| formula | space group | case | theory | conduction-band effective mass [mₑ] |
|---|---|---|---|---|
| trigonal CaSn2Te3 | P-3m1 | ε_biax = +2% in the (0001) plane, all other strains zero | BEEF-vdW | 0.18 |
| rhombohedral Ge6SnSe8 | R-3 | shear strain of +3.6% between the [1-100] and [0001] directions | LAK | 0.63 |
| orthorhombic Rb2Pt3S4 | Fmmm | -2% isotropic strain within the (001) plane | r²SCAN | 0.84 |
| NaCu2InTiSe4 | P-42m | on the lattice of Cu2AgInTiSe4 | r²SCAN | 0.77 |